DFT results

crystal; case; theory; remark; Ea,app (from the gas-phase reactant) [eV]
reaction chd* → cyclo[CH2CHCHCHCHCH]* + H* on Ir(111) precovered with 1.9 (Cp) per nm²; 1.61 nm² cell, chd: 1,3-cyclohexadiene; RPBE//rev-vdW-DF2; "the layer has a lower arrangement that the search missed; any barrier to entering the layer is left out"; 0.58
loss of one H atom from adsorbed CH3CH(CH3)OH to the Rh(111) surface, leaving CH3CH(CH3)O* and H*, at a PF3 precoverage of 3.0 per nm²; slab area 1.01 × 10⁻¹⁴ cm² per cell; RPBE//rev-vdW-DF2; any barrier to entering the layer is left out; 1.13
surface reaction CH3CH2I* → CH2CH2I* + H* over Ru(0001) at a chd coverage of 1.9 per nm²; 1.59 nm² cell, chd: 1,3-cyclohexadiene; RPBE//rev-vdW-DF2; "any barrier to entering the layer is left out; only an estimate, as no saddle converged; a reactant or product has no intact minimum; further bonds break past the saddle"; 1.28
(CH3)2NNH2* → N(CH3)2* + NH2* on CH2CHCHCH2-precovered Mo(110) (1.8 CH2CHCHCH2/nm²); slab area 1.12 × 10⁻¹⁴ cm² per cell; r2SCAN+rVV10//rev-vdW-DF2; "the same calculation in rev-vdW-DF2 missed its lab check on clean surfaces' barriers; the layer has a lower arrangement that the search missed; any barrier to entering the layer is left out"; -1.25